Simulation summary

According to PET-OMAD-S (machine-learned potential), InTeS (space group Cmcm) (at 3 GPa) (remark: without LO-TO splitting) has a top optical phonon of 254 cm⁻¹.